| Formula | Symmetry | Case | Theory | E$_{vac}$ − E$_{VBM}$ [eV] |
|---|---|---|---|---|
| LiBaBi | No. 189 | (10$\bar{1}$0) surface, 14.5 Å film | LDA | 2.85 |
| SnO$_{2}$ | - | (110)-oriented film, about 7 Å thick, with Hf for the outermost Sn | TPSS | 6.07 |
| Cu$_{2}$InAlO$_{4}$ | No. 164 | (10$\bar{1}$0) surface, 5.3 Å film | r2SCAN+D3(BJ)-ATM | 4.95 |
| ordered Sc$_{0.75}$Al$_{0.25}$N | No. 139 | (100) surface, 6.6 Å film | GGA-PBEsol | 3.66 |